First-principles data

Task: estimate the PBE+D4 result for Ga5AlN6 in R3.
Answer: hole mass (harmonic mean over directions) 0.448 m_e

Q: What does r²SCAN give for Cu3VSe2S2 in Cmm2?
A: The hole mass (harmonic mean over directions) is 0.632 m_e.

Q: What does PBEsol give for SnGe3Si2N8 in Pm (-1.5% uniaxial strain along [100]) (remark: doubtful)?
A: The hole mass (harmonic mean over directions) is 1.603 m_e.

Task: estimate the PBE result for thortveitite (Sc2Si2O7) in C2/m (+1% biaxial strain in the (001) plane) (remark: doubtful).
Answer: hole mass (harmonic mean over directions) 3.111 m_e